First-principles data

orthorhombic Li₈P₂Se (Immm) by r²SCAN shifted to the HSE06 gap -> index of refraction for a-polarized light (589 nm) 2.57, refractive index along the b axis at 589 nm 2.68, refractive index for 589 nm light polarised parallel to the c-axis 2.62